First-principles data

According to HSE06, intermetallic WRhPtNi in I-4m2, no. 119 has a DOS within ~0.4 eV of EF of 0.416 states/eV per atom.
According to r2SCAN, a neutral Ga-on-P antisite defect (GaP) (site 1 of 6) in In5GaP6 (indium gallium phosphide) in P3m1, no. 156 (36-atom supercell) has a mean radial displacement of the defect's first coordination shell (positive outward) of 0.052 angstrom and a displacement d_max of the most displaced host atom of 0.128 angstrom.
At the r2SCAN level, a P-for-Se substitution (PSe) (site 2 of 5) in Cd4Zn2Se5Te in P3m1, no. 156 (1 of 15 replaced) shows a substitutional energy of 1.99 eV.
At the r2SCAN level, Ba2Ru2AsPF2 in Imma, no. 74 shows a BaRuPF–BaRuAsF mixing energy (P4/nmm endmembers as reference) of -1.352 meV per atom.
According to r2SCAN+rVV10, a (110) slab of elpasolite Rb2NaNiF6 (thickness t = 11.8 Å) (remark: doubtful: it includes the strain energy of another functional's geometry) has a γ_surf of 0.30 J/m^2.
According to HSE06, a neutral missing Ni atom (VNi) in ScNi4As2 (scandium nickel arsenide) in P42/mnm, no. 136 (pure-element reservoirs, 28-atom supercell) (remark: doubtful: it includes the strain energy of another functional's geometry) has a formation enthalpy of 0.87 eV.
At the PBEsol+DMFT level, intermetallic W6PdIr in Pm-3, no. 200 shows a largest screened d-shell local moment in the paramagnetic phase of 0.039 Bohr magnetons, a largest instantaneous d-shell magnetic moment of 0.887 Bohr magnetons and a ratio of the quasiparticle effective mass to the band mass of 1.005.
According to r2SCAN, ordered SrMo0.5W1.5S6 in C2, no. 5 has a ΔHf of -0.96 eV per atom.
According to PBEsol, a neutral missing Co atom (VCo) in intermetallic Rh9Co2Zn in P4/mmm, no. 123 (48-atom supercell) has a DOS within ~0.4 eV of EF of 1.302 states/eV per atom, a spin polarisation near the Fermi level of -3.87 %, a net magnetic moment of the simulation cell (spin only) of 21.14 Bohr magnetons and a largest single-site spin moment (m_max) of 1.944 Bohr magnetons.
At the r2SCAN level, a neutral Ti-on-Al antisite defect (TiAl) in CuAlTiS4 (copper aluminum titanium sulfide) in Imma, no. 74 (28-atom supercell) shows a mean radial displacement of the defect's first coordination shell (positive outward) of 0.022 angstrom and a displacement d_max of the most displaced host atom of 0.063 angstrom.
At the HSE06 level, ordered RhPSe0.5S0.5 in P21, no. 4 shows a median energy of optical transitions of 4.585 eV and a RhPSe–RhPS mixing energy (P213 endmembers as reference) of 14.90 meV per atom.
According to LDA, Na10LiCuAs4 (sodium lithium copper arsenide) in P2/m, no. 10 (remark: doubtful: it includes the strain energy of another functional's geometry) has a Na5CuAs2–Na5LiAs2 mixing energy (R-3m endmembers as reference) of 2.630 meV per atom.
According to MS-PBEl, a neutral N vacancy (site 7 of 7) in Zr3Nb4N7 in Cm (42-atom cell, from the pure elements) (remark: doubtful: it includes the strain energy of another functional's geometry) has a formation enthalpy of 2.27 eV.
According to HSE06, the (11-20) surface of KInSbH in R3m (9.1 Å film) has an ionisation energy of 4.35 eV.
At the r2SCAN level, a N-for-P substitution (NP) (site 1 of 8) in ordered In0.625Al0.375P in Cm, no. 8 (1 of 16 replaced) shows a lattice constant a of 27.24 angstrom, a lattice parameter b of 4.007 angstrom, a unit-cell edge length c of 6.955 angstrom, a ⟨d⟩ from the doped site to its 4 NNs of 2.231 angstrom and a relative variation of the volume per atom of -2.917 %.
According to PBEsol, a Sn-for-In substitution (SnIn) (site 2 of 4) in In4NAs3 in P21, no. 4 (1 of 16 replaced) (remark: doubtful: the moment doesn't fit the electron count, so bands are partly filled on this k-mesh) has a net magnetic moment of the simulation cell (spin only) of 0.591 Bohr magnetons and a largest single-site spin moment (m_max) of 0.060 Bohr magnetons.
At the r2SCAN level, a neutral Br self-interstitial (Br(i)) in Rb4AuBr3 (rubidium gold bromide) in Cmmm, no. 65 (32-atom supercell) shows a displacement d_max of the most displaced host atom of 2.262 angstrom.
According to BLYP, the (11-20) surface of La4Au2Ag3 in P-3m1 (10.2 Å film) (remark: doubtful: it includes the strain energy of another functional's geometry) has a γ_surf of 0.69 J/m^2.
At the r2SCAN level, K2Rb3AuO2Te in Pmm2, no. 25 (remark: doubtful) shows a CBM effective mass of 0.96 mₑ.
At the r2SCAN level, a (11-20) slab of YInSe3 (yttrium indium selenide) in R3c, no. 161 (thickness t = 10.6 Å) (remark: doubtful: it includes the strain energy of another functional's geometry) shows a γ_surf of 0.49 J/m^2.
At the AM05 level, intermetallic Rh2NiAl in P4/mmm, no. 123 shows a DOS within ~0.4 eV of EF of 1.078 states/eV per atom.
According to r2SCAN+SOC, a (001) slab of intermetallic PtCu in I41/amd, no. 141 (thickness t = 9.5 Å) has a γ_surf of 2.03 J/m^2.
According to N12, a (100) slab of intermetallic TaNbIn in I4mm, no. 107 (thickness t = 6.9 Å) has a calculated energy band gap of 0.00 eV.
According to HSE06, C substituting for Ge (site 7 of 7) in SnSi6Ge7 in Cm (1 in 21) has a calculated largest gap near EF of 0.740 eV and a calculated energy separation between the highest filled and lowest empty states of 0.740 eV.
At the HSE06 level, Cd3STe2 in P3m1, no. 156 shows a calculated largest gap near EF of 0.959 eV and a calculated energy separation between the highest filled and lowest empty states of 0.959 eV.
According to r2SCAN, a neutral Ba self-interstitial (Ba(i)) in barium iron tantalate in P4/mmm, no. 123 (pure-element reservoirs, 30-atom supercell) (remark: not the ground state) has a formation enthalpy of 8.60 eV.
According to r2SCAN+rVV10, a (10-10) slab of intermetallic Sc2Co3Ga in P63/mmc, no. 194 (thickness t = 4.3 Å) has a vacuum work function of 3.47 eV.
At the GAM level, a (100) slab of intermetallic AgSn5 in Cmmm, no. 65 (thickness t = 5.0 Å) shows a DOS within ~0.2 eV of EF of 0.417 states/eV per atom.
According to HSE06, a neutral In vacancy in Ni3InSnS2 in R-3m (28-atom cell, from the pure elements) (remark: doubtful: it includes the strain energy of another functional's geometry) has a formation enthalpy of 1.63 eV.
At the r2SCAN+SOC level, a Cd-for-Mg substitution (CdMg) in intermetallic CaMgLaAg in P4mm, no. 99 (1 of 8 replaced) shows a DOS within ~0.4 eV of EF of 0.805 states/eV per atom.
According to r2SCAN, CoOs3Ga in Cm has a ΔHf of 0.21 eV per atom.
At the HSEsol level, a Se-for-S substitution (SeS) (site 1 of 3) in MoSTe in P3m1, no. 156 (1 of 12 replaced) shows a calculated energy separation between the highest filled and lowest empty states of 0.186 eV.